Simulation summary

Within DFT-HSE06, P on Si's site next to a vacancy of O in HfSiO4 (space group I41/amd) (charge 0, spin 1/2, about Cs symmetry, nucleus: P with 3 O at 1.61 to 1.64 Å, part of the defect, 3.06 Å from the atom with the most spin) (remark: this charge is never the stable one; the isotropic part lacks core polarization) is found to have a principal ³¹P hyperfine value (smallest in size) of 1093 MHz, a principal ³¹P hyperfine value (middle in size) of 1120 MHz and a principal ³¹P hyperfine value (largest in size) of 1210 MHz. Within TASK, Au on Si's site near the interface of pseudomorphic Si0.75Ge0.25 on Si(001) (in Si0.75Ge0.25, 2.1 Å from interface 1, bonded to 4 Si atoms) (remark: one site in one model) is found to have an effective correlation energy U (charge 0) of 0.28 eV and an effective correlation energy U (charge -1) of 0.61 eV. A Zn atom (bonded to 4 O at 1.93 to 2.06 Å) in amorphous Ga-Zn oxide (Ga:Zn = 1:1) (defect-free, quenched sample 6) was studied in LAK on r2SCAN geometries (remark: such values missed their lab check; a learned potential made the glass), where its quadrupole coupling C_Q of ⁶⁷Zn equals -17.9 MHz. Within HSE06+D3(BJ)//r2SCAN+rVV10, Fe_4 supported on single-layer h-BN (without surface reaction) (remark: the same calculation in r2SCAN+rVV10 missed its lab check; the flat form isn't level) is found to have an energy of the heaped or upright form less the flat-lying form of -0.62 eV. gaseous YCl3(py)⁻ (doublet, anion of: trichloro(pyridine)yttrium) was studied in ωB97X-D3(BJ), where its Y-Cl distance (center to ligand) equals 2.507 Å, its Y-N distance equals 2.234 Å, its smallest Cl-Y-Cl angle equals 110 degrees, its largest Cl-Y-Cl angle equals 114 degrees, its smallest Cl-Y-N angle equals 106 degrees and its largest Cl-Y-N angle equals 109 degrees. Within RPBE//rev-vdW-DF2, H2O(ads) → OH(ads) + H(ads) on Mo(110) at a C6H6 precoverage of 1.7 nm⁻² (simulation cell of 1.75 nm² in the surface plane) (remark: the clean surface's cell may differ in width) is found to have an energy of the transition state less that on the clean surface, both relative to the gas of 0.23 eV. the gas-phase dissociative ionization e⁻ + ZnH(NHtBu) → ZnH + NHtBu⁺ (rearranged) + 2 e⁻ was studied in CCSD(T)//ωB97X-D3(BJ) (remark: not checked against measurements), where its thermochemical threshold energy at 0 K equals 8.65 eV. A ruthenium dopant on a silicon site in 4H-silicon carbide (4H, hexagonal Si site, charge state +1, 1 unpaired electron) was studied in DFT-r2SCAN (remark: rough, as its electronic state depends on the k-points; sensitive to a small gap between the defect's levels), where its on-site force constant of Ru (softest direction) equals 19.7 eV/Å², its on-site force constant of Ru (intermediate direction) equals 20.2 eV/Å² and its on-site force constant of Ru (stiffest direction) equals 28.4 eV/Å². The reaction O-Ti(OiPr)3* + H2O → O-Ti(OH)(OiPr)2* + iPrOH (co-reactant's ligand exchange; following O-H* + Ti(OiPr)4 → O-Ti(OiPr)3* + iPrOH; the grafted Ti is bonded to two O and one OH of the surface) on amorphous Ta2O5 with 4.7 OH per nm² (1.27 nm² cell) was studied in r2SCAN+rVV10 (remark: one patch of a glass that a learned potential made), where its zero-point correction to the activation barrier (from the adsorbed state) equals -0.13 eV, its zero-point correction to the transition-state energy (relative to the separated reactants) equals -0.01 eV, its zero-point correction to the adsorption energy before reaction equals 0.12 eV and its zero-point correction to the reaction energy (from the separated reactants to the separated products) equals 0.07 eV. Within r2SCAN+rVV10, the etch step (*Ge)(*GeH)2GeH → the surface without it + GeH2(g) (GeH2 leaving, with its neighbour's H) on Ge(110) with a monolayer of H (one on each outermost Ge atom) (periodic slab with a lateral area of 1.36 nm²) (remark: its k-points omit Γ, so the gap may be too wide) is found to have a highest occupied level of the slab (before the step, relative to vacuum) of -4.97 eV and a lowest unoccupied level of the slab (before the step, relative to vacuum) of -2.84 eV. Within DFT-HSE06, a cadmium dopant on a gallium site next to a cadmium dopant on a gallium site in cubic gallium phosphide (charge -1, spin 1/2, about C2v symmetry, nucleus: P with 4 Ga at 2.36 to 2.37 Å, 7.72 Å from the atom with the most spin, mean of 2 alike) (remark: the isotropic part lacks core polarization) is found to have an isotropic ³¹P hyperfine coupling a of 14.3 MHz and an axial ³¹P hyperfine coupling b (A∥ = a + 2b) of 11.1 MHz. Within DFT-HSE06, interstitial H near the interface of Al2O3 on cation-terminated In0.5Ga0.5As(001) (0.1 Å into the amorphous Al2O3 from interface 1, the upper cation-terminated (001) face of In0.5Ga0.5As against Al2O3, bonded to 1 O at charge +1, bonded to 1 O at charge -1) (remark: one site in one model; one charge is only metastable; the H stays a proton, with its electrons on the stack's own atoms; this method missed its lab check) is found to have a transition level above valence band of In0.5Ga0.5As (+1/0) of 1.19 eV, a transition level below conduction band of In0.5Ga0.5As (+1/0) of -0.67 eV, a transition level above valence band of amorphous Al2O3 (+1/0) of 3.55 eV, a transition level below conduction band of amorphous Al2O3 (+1/0) of 1.89 eV, a transition level above valence band of In0.5Ga0.5As (+1/-1) of 1.00 eV and a transition level below conduction band of In0.5Ga0.5As (+1/-1) of -0.48 eV. the O-site Cl dopant in amorphous InGaZnO (In/Ga/Zn = 3/2/1) was studied in DFT-HSE06 (remark: a learned potential made the glass; not checked against measurements), where its standard deviation over sites of the reaction energy of filling the O vacancy (from ½Cl2, charge +2 when empty and +1 when filled, Fermi level at the conduction band minimum) equals 0.53 eV. Within DFT-r2SCAN, Al on Si's site next to F on O's site in ZrSiO4 (space group I41/amd) (charge 0, atom: Al with 3 O at 1.70 Å and 1 F at 1.76 Å, part of the defect) is found to have a Bader charge of Al (ground state) of 2.47 e. Within harmonic transition-state theory on RPBE//rev-vdW-DF2, the reaction Ni(CH2CHCH2)2* → Ni(CH2CHCH2)(CH2CHCH)* + H* on Ni/Si-terminated NiSi(111) precovered with 7.8 Ni per nm² (1.16 nm² cell) (remark: an adsorbed state may be short-lived; the barrier may be far too high, as the path may not begin at the reactant's lowest pose; a lower path, on which other bonds change too, may exist; may be too fast, as any rise to the separated fragments isn't counted) is found to have a log10 of the forward rate constant in s⁻¹ (200 °C) of 0.2, a log10 of the forward rate constant in s⁻¹ (300 °C) of 2.4 and a log10 of the forward rate constant in s⁻¹ (400 °C) of 3.9. gaseous WCl5(NHtBu) (name: (tert-butylamido)pentachlorotungsten) was studied in G0W0@ωB97X-D3(BJ)//ωB97X-D3(BJ) (remark: not checked against measurements), where its binding energy of occupied level 1 (counted from the highest, with levels of like energy grouped) equals 10.1 eV, its binding energy of occupied level 2 (counted from the highest, with levels of like energy grouped) equals 10.6 eV, its binding energy of occupied level 3 (counted from the highest, with levels of like energy grouped) equals 10.7 eV, its binding energy of occupied level 4 (counted from the highest, with levels of like energy grouped) equals 11.1 eV, its binding energy of occupied level 5 (counted from the highest, with levels of like energy grouped) equals 11.3 eV and its binding energy of occupied level 6 (counted from the highest, with levels of like energy grouped) equals 11.6 eV. the first transition state in the aqueous cleavage of the In-O bond of In(OH)2(H2O)-OZn(OH)(H2O)2 (a cluster model of an oxide of In, Ga, Zn or Sn, such as IGZO or ITO) by HF with H3O⁺ (3 further explicit waters, etchant at 1 mol/L, its parts already together, a path on which the metal first binds the new group; at this point: In-F forms) was studied in ωB97M-V/SMD//B3LYP-D4, where its In-O Wiberg bond order (bond to the leaving group) equals 0.46. Within LAK on r2SCAN geometries, ZnO (P63mc) with Ce on 2.08% of the Zn sites (8.8×10²⁰ cm⁻³) (periodic array of neutral dopants, at the undoped r2SCAN lattice, site symmetry m, no spin-orbit coupling) (remark: not checked against measurements; another form is close in energy, and other methods may prefer it; the relaxation didn't fully converge) is found to have a mean energy of the minority-spin Ce f level in the conduction band (above the valence band edge) of 4.78 eV, a bottom of the minority-spin Ce f level in the conduction band (above the valence band edge) of 4.24 eV, a top of the minority-spin Ce f level in the conduction band (above the valence band edge) of 5.66 eV, a filling of the minority-spin Ce f level in the conduction band of 0.0 % and a share on Ce of the minority-spin Ce f level in the conduction band of 79 %. Hf(N(CH3)2)4/SiH3N(CH3)2 thermal ALD of HfSi on the Si-terminated HfSi(210) surface (axes b < c < a) (doses: 10 Pa for 2 s then 100 Pa for 10 s, with 5 s purges) was studied in a mean-field microkinetic model on RPBE//rev-vdW-DF2 (worse than guessing on published processes) (remark: this model missed its lab check; growth from the precursor alone may be false; the model has no sink for the precursor's carbon, so any that stays limits growth; saturation is unsure, as dense layers rebuild the surface; no growth of HfSi; that may be false, as this functional puts deposition too far uphill), where its net Hf growth per cycle (400 °C) equals 0.00 atoms/nm² and its net Si growth per cycle (400 °C) equals 0.00 atoms/nm². Within DFT-PBEsol, transgranular (lattice) diffusion of Cu in fcc Rh (remark: the same calculation in r2SCAN missed its lab check) is found to have an activation energy including any defect formation of 3.78 eV. Within r2SCAN + T-matrix, lithium at an interstitial site in cubic diamond (carbon) (in the q = +1 charge state) (remark: not checked against measurements) is found to have a lowest resonant phonon-scattering frequency (sharp or broad, from the scattering phase shifts) of 27 THz. Within transition-state theory with Eckart tunneling on ωB97M-V//ωB97X-D3(BJ), the protolytic elimination of H2 from GeH4 + CH3CH(CH3)OH to form GeH3OCH(CH3)2 in the gas phase (remark: this method missed its lab check on rates) is found to have a log10 of the rate constant in cm³ molecule⁻¹ s⁻¹ (100 °C, high-pressure limit) of -37.9, a log10 of the rate constant in cm³ molecule⁻¹ s⁻¹ (200 °C, high-pressure limit) of -32.8, a log10 of the rate constant in cm³ molecule⁻¹ s⁻¹ (300 °C, high-pressure limit) of -29.4 and a log10 of the rate constant in cm³ molecule⁻¹ s⁻¹ (400 °C, high-pressure limit) of -27.0. Within r2SCAN+rVV10, a rearranged form of bare monoclinic ZrO2(001), after replacing 8.4 O per nm² by S (lateral cell area of 1.07 nm²) (remark: a rebuilt layer, which a real surface needn't reach) is found to have a shift of the vacuum level from the unmodified surface (against the potential deep in the slab) of 0.96 eV. A gain peak (mostly the antisymmetric C-H stretch of CH3 bonded to Si) in the infrared difference spectrum (after less before, reacting groups only, field normal to the surface, 20 cm-1 line width) of the step SiH3CH3(g) → SiH2CH3* + H* (at two bonded surface atoms (bare Ge and bare Ge)) on otherwise H-passivated (110) surface of Si (lateral cell size 1.3 nm²) was studied in r2SCAN+rVV10 (remark: the product may have lower forms), where its harmonic wavenumber equals 3101 cm-1. Within r2SCAN molecular dynamics, the recoil ejection of Cu from the surface of (111)-oriented copper with 6.1 × 10¹⁴ fluorine atoms/cm² added to its bare surface (kick along the outward normal to Cu, 9 Cu-Cu and 1 Cu-F bonds to the surface, 1.44 Å below the highest atom, 0.66 nm² cell at 0 K, one trajectory at 5.739 eV recoil) (remark: may be off, as the trajectory didn't conserve energy well) is found to have a gain in potential energy (at 14.01 fs) of 0.65 eV, a gain in potential energy (at 25.89 fs) of 0.97 eV, a gain in potential energy (at 41.42 fs) of 1.79 eV, a gain in potential energy (at 58.59 fs) of 2.91 eV, a gain in potential energy (at 74.61 fs) of 3.53 eV and a gain in potential energy (at 97.49 fs) of 3.94 eV. F on O's site in amorphous In-Ga-Zn oxide (In:Ga:Zn = 2:3:1) (at an O site originally bonded to Ga at 1.94 Å, Ga at 2.06 Å, In at 2.23 Å, In at 2.37 Å) was studied in DFT-r2SCAN (remark: a learned potential made the glass; not checked against measurements; one site in one model), where its Fermi level, counted upwards from the conduction band minimum, at which the ion takes two electrons and parts into a neutral O vacancy and a distant ion (charge +1) equals 0.97 eV. Cl loss from NiCl2* to give NiCl* and Cl* on the Si-terminated (111) facet of NiSi2 already carrying 6.1 I adatoms per nm² (simulation cell of 1.15 nm² in the surface plane) was studied in optB88-vdW//rev-vdW-DF2 (remark: the same calculation in rev-vdW-DF2 missed its lab check on clean surfaces' barriers; any barrier to entering the layer is left out; further bonds break past the saddle), where its energy of the transition state relative to the gas-phase reactant equals -2.82 eV. Within DFT-r2SCAN, B on Si's site near the interface of Si4O5N2 on Si(001) (1.1 Å into the Si from interface 1) (remark: one site in one model; the same calculation in HSE06 missed its lab check) is found to have a transition level above valence band of Si (+1/-1) of 0.37 eV. A C atom (in C6H16N2Zr; bonded to 2 H, N and C; one of 2 alike) of the adsorbed product of the step O-H* + O-Zr(NEtMe)3* → (O)2Zr(NEtMe)2* + HNEtMe (earlier: Zr(NEtMe)4 binds at O-H and loses NEtMe as HNEtMe) on amorphous SiO2 with 4.1 OH per nm² (coverage 0.69 per nm²) was studied in HSE06 ΔSCF on r2SCAN+rVV10 geometries (remark: not checked against measurements; one small patch, and a learned potential made the glass; the surface is metastable, as it has a lower form; the product may have lower forms), where its core-level C 1s binding-energy shift (relative to C bonded to 2 H, N and C in gaseous Zr(NEtMe)4) equals 0.21 eV. The band of the Ga-N stretch of NH2 bonded to Ga (4 modes per cell) at the reacting site before the step N-H* + HfCl4 → N-HfCl3* + HCl on GaN(10-10) with 1 ML NH2 atop surface Ga and 1 ML H atop surface N (one per site) (lateral cell size 1.0 nm²) was studied in r2SCAN+rVV10, where its harmonic wavenumber of the band's lowest mode equals 587 cm-1 and its harmonic wavenumber of the band's highest mode equals 605 cm-1. Within HSE06-D3(BJ)//r2SCAN+rVV10, the etch step *Al + *OH + HF(g) + NH3(g) → *Al-F + H2O(g) + NH3(g) (HF turning OH into H2O, with NH3 as the proton's relay) on Al2O3(1-102) (α phase) with a hydroxylated surface of 4.1 terminal and 4.1 bridging OH per square nanometre (periodic slab with a lateral area of 1.22 nm²) (remark: not checked against measurements; a better way to the gas may need less) is found to have a desorption energy of both gaseous products of 2.64 eV. An O atom (of a hydroxyl; neighbours In at 2.23 Å (which has 6 O), In at 2.26 Å (5 O); H at 0.971 Å; 0.97 Å from the defect) at interstitial H (charge +1; as a hydroxyl; nearest metals In at 2.6 Å, In at 2.6 Å, In at 2.8 Å, Ga at 2.8 Å and Ga at 3.0 Å) in amorphous In-Ga oxide (In:Ga = 2:1) was studied in HSE06 ΔSCF on r2SCAN geometries (remark: a learned potential made the glass; without the cell's charged background, about 0.2 eV higher per unit of positive charge), where its core-level O 1s binding-energy shift (relative to its element's mean in the defect-free film) equals 1.24 eV.